ZrTiSi2 (Pmn21), (100) surface, 3.7 Å film / PBE / E_surf 1.9 J/m2
RuCoNi (P21/m), (010) surface, 3.8 Å film / vdW-DF (remark: doubtful: it includes the strain energy of another functional's geometry) / E_surf 2.5 J/m2